crystal & case & functional & remark & result \\
\hline
α-cristobalite SiO₂(101) surface with 4.9 single silanol groups per nm² & band of the symmetric Si-N stretch of N bonded to two C and Si (one mode per cell) at the reacting site after the step O-H* + SiMe2(NMe2)2 → O-SiMe(NMe2)2* + CH4, 1.6 nm² per periodic cell & rev-vdW-DF2 & the product may have lower forms & mean length of the stretching bonds 1.752 Å \\
aqueous conversion of [MoO2(H3SiO4)(OH)(H2O)2] (distorted octahedral, singlet, ligand bound by 1 O, protonated at O ×3) to [MoO2(H3SiO4)(OH)(H2O)] (trigonal bipyramidal, singlet, ligand bound by 1 O, protonated at O ×3) & balanced by liquid water; ligand, in any protonation state: silicate & r²SCAN-D4/SMD//B3LYP-D4 with no outer waters & not checked against measurements & standard Gibbs energy change at 25 °C -1.8 kJ/mol \\
surface reaction CH₃CH₂CHCH₂* → CH₃CH₂CHCH* + H* on the Si-terminated PtSi(011) surface (axes b < a < c) & - & optB88-vdW//rev-vdW-DF2 & the same calculation in rev-vdW-DF2 missed its lab check & activation barrier from the adsorbed reactant 1.67 eV; energy of the transition state relative to the gas-phase reactant -0.16 eV \\
bare Au(111) & ordered monolayer of the thiol C8H18S (R-SH → RS* + ½ H2, R = octyl), 3.92 molecules per nm², 2 per cell & r²SCAN+rVV10 on rev-vdW-DF2 geometries & not checked against measurements; without the herringbone reconstruction & work function of the uncoated surface 5.30 eV \\
amorphous Ga-Zn oxide (Ga:Zn = 1:2) & O atom (bonded to 1 Ga and 2 Zn at 1.81 to 1.99 Å), defect-free, quenched sample 2 & LAK on r²SCAN geometries & such values missed their lab check; a learned potential made the glass; the sign means little, as η is near 1 & quadrupole coupling C_Q of ¹⁷O -2.82 MHz \\
thermal ALD of Al3Ta on Al-terminated Al3Ta(110) from Ta(CH3O)5, then Al(CH3CH(CH2)CH3)3 & doses: 10 Pa for 2 s then 100 Pa for 10 s, with 5 s purges & a mean-field microkinetic model on rev-vdW-DF2 (worse than guessing on published processes) & this model missed its lab check; the model has no sink for the precursor's carbon, so any that stays limits growth; saturation is unsure, as dense layers rebuild the surface; by-products leave only because the model's crowding weakens their binding; the cycles deposit an excess of the co-reactant's metal, with solid Al2O3 favoured; the co-reactant alone keeps depositing its own metal & net Al growth per cycle (300 °C) 4.4 atoms/nm²; net Ta growth per cycle (300 °C) 0.00 atoms/nm²; net Al growth per cycle (400 °C) 22 atoms/nm²; net Ta growth per cycle (400 °C) 0.00 atoms/nm² \\
anatase TiO2 with 6 Sn for Ti in 8 formula units & one quasi-random cell, stress-free, space group C2/m, the ideal anatase cell's axes a ≤ b & DFT-PBEsol & not checked against measurements & lattice constant a 3.926 Å; lattice constant b 3.945 Å; lattice constant c 10.215 Å; volume per formula unit 39.55 Å³; largest deviation of a cell angle from 90° 0.2 degrees \\
reaction MnO(OH)(g) → Mn(OH)(g) + O(g) & - & B2GP-PLYP-D3(BJ)//ωB97X-D3(BJ) & not checked against measurements & bond dissociation energy at 0 K 3.88 eV \\
rock-salt MgO with 2 Be for Mg in 16 formula units & one quasi-random cell, (111) film at +2% biaxial strain, space group P1, pseudocubic axes a ≤ b ≤ c & r²SCAN+rVV10 & not checked against measurements; includes local shifts around the defects & mean polar displacement of Mg along a 0.028 Å; mean polar displacement of Mg along b 0.029 Å; mean polar displacement of Mg along c 0.016 Å; ionic polarization from formal charges 21.0 μC/cm² \\
an isolated pair of neutral C and K atoms & lowest electronic state found, head-on collision, by centre-of-mass energy & scalar-relativistic ωB97M-V & not checked against measurements & distance of closest approach (at 1 eV) 1.739 Å; distance of closest approach (at 3 eV) 1.531 Å; distance of closest approach (at 10 eV) 1.217 Å; distance of closest approach (at 30 eV) 0.974 Å; distance of closest approach (at 100 eV) 0.740 Å; distance of closest approach (at 300 eV) 0.518 Å \\
gaseous MnF4 & name: manganese tetrafluoride & ωB97X-D3(BJ) & - & shortest Mn-F distance (center to ligand) 1.680 Å; longest Mn-F distance (center to ligand) 1.722 Å; smallest F-Mn-F angle 102 degrees; largest F-Mn-F angle 138 degrees \\
h-BN & point defect Hᵢ, at the measured lattice, charge 0, spin 1/2, about C3v symmetry, nucleus: N with 3 B at 1.45 Å, 3.26 Å from the atom with the most spin, mean of 3 alike & r²SCAN on HSE06 geometries & this charge is never the stable one & quadrupole coupling eQVzz/h of ¹⁴N 0.03 MHz; net spin on the atom (in its Voronoi cell) 0.013 electrons \\